{"formula": "Na₂MgZrSe₄", "sg": "No. 10", "xc": "mTASK", "remark": "doubtful", "effective mass of electrons [m₀]": 0.60}
{"formula": "SbScO₃", "sg": "No. 160", "xc": "HSE06 hybrid DFT", "effective mass of electrons [m₀]": 0.58}
{"formula": "CaReF₆", "sg": "No. 148", "xc": "r2SCAN meta-GGA", "remark": "doubtful", "effective mass of electrons [m₀]": 5.27}
{"formula": "RbLiZnO2", "sg": "C2/m", "xc": "r2SCAN meta-GGA", "effective mass of electrons [m₀]": 0.36}